compound	space group	method	result
In2Ni9Cr	P4/mmm	r2SCAN	average partial charge on chromium by Bader partitioning 0.86 e; average partial charge on nickel by Bader partitioning -0.21 e; average partial charge on indium by Bader partitioning 0.53 e
In4Hg3I4	P-1	r2SCAN+rVV10	average partial charge on mercury by Bader partitioning -0.04 e; average partial charge on indium by Bader partitioning 0.61 e; average partial charge on iodine by Bader partitioning -0.57 e